Calculated properties

Compound	Symmetry	System	Theory	Remark	Result
Ni3Sn	P63/mmc	-	DFT (r2SCAN)	not checked against measurements	product ρλ of resistivity and mean free path (constant mean free path, along a) 19.5 ×10⁻¹⁶ Ω m²; product ρλ of resistivity and mean free path (constant mean free path, along c) 7.46 ×10⁻¹⁶ Ω m²; product ρλ of resistivity and mean free path (constant mean free path, averaged over directions) 12.7 ×10⁻¹⁶ Ω m²
gaseous InCl3(CO)	-	-	PBE0-D3(BJ)	-	dipole moment 2.56 D; HOMO energy -9.17 eV; calculated HOMO-LUMO gap 6.70 eV; zero-point energy 26.0 kJ/mol; standard entropy at 298 K 411 J/(mol K); harmonic wavenumber of the strongest infrared band 386 cm-1
zinc-blende Ge0.5Si0.5	F-43m	Fe at the Ge position, ordered structure, neutral charge state	DFT (r2SCAN)	-	distance from Fe to Si (the 4 nearest Si) 2.25 Å; stretching force constant between Fe and Si (the 4 nearest Si) 8.6 eV/Å²
t-ZrO2:Sr (P42/nmc) with 3.12% Sr on the cation sublattice and 1.56% charge-compensating V_O on the O sublattice	-	+1% biaxial strain relative to the polar phase's (111) plane, lowest-energy orientation for this phase, one Zr31SrO63 SQS cell	DFT (r2SCAN)	the same calculation in r2SCAN+rVV10 missed its lab check; the tetragonal cell has distorted in this method	energy relative to the polar Pca21 film 18.6 meV per formula unit